First-principles data

HSE06 hybrid DFT gives an O vacancy near the interface of HfO2 on Ge(001) (0.2 Å into the amorphous HfO2 from interface 2, the lower (001) face of Ge against HfO2, at a site bonded to 2 Ge + 1 Hf) (remark: one site in one model; one charge is only metastable; includes a wider rearrangement of the stack; the carrier is trapped on other atoms nearby; this method missed its lab check) a transition level above valence band of Ge (+1/0) of -0.65 eV, a transition level below conduction band of Ge (+1/0) of 1.32 eV, a transition level above valence band of amorphous HfO2 (+1/0) of 1.13 eV and a transition level below conduction band of amorphous HfO2 (+1/0) of 4.42 eV.
HSE06 hybrid DFT gives a germanium vacancy (V_Ge) in the vicinity of the Ge(001)-Al2O3 interface (7.6 Å into the germanium beneath its Al2O3-covered top (001) surface (interface 1), position bonded to 4 Ge) (remark: one site in one model; one charge is only metastable; includes a wider rearrangement of the stack; a nearby site is lower; a lower state of another sort isn't counted; not converged with the cell's size; this method missed its lab check) a transition level above valence band of Ge (-3/-4) of 0.89 eV, a transition level below conduction band of Ge (-3/-4) of -0.23 eV, a transition level above valence band of amorphous Al2O3 (-3/-4) of 3.17 eV and a transition level below conduction band of amorphous Al2O3 (-3/-4) of 2.26 eV.
HSE06 hybrid DFT gives a regular Ge-Ge bond plus H near the GeO2-on-Ge(001) interface (1.1 Å on the germanium side of interface no. 1) (remark: one site in one model; the passivant doesn't stay bonded at the defect; the defect moves or rebonds away from this site; includes a wider rearrangement of the stack; this method missed its lab check) a transition level above valence band of Ge (+1/-1) of 0.26 eV.
TASK gives interstitial H near the interface of SiO2 on Ge(001) (0.4 Å into the amorphous SiO2 from interface 2, bonded to 1 O at charge +1, bonded to 1 O at charge -1) (remark: one site in one model; one charge is only metastable; includes a wider rearrangement of the stack; its rebonding leaves an atom further out short of a bond; the H stays a proton, with its electrons on the stack's own atoms; its depth differs with its charge; the same calculation in HSE06 missed its lab check) a transition level above valence band of Ge (0/-1) of -0.08 eV.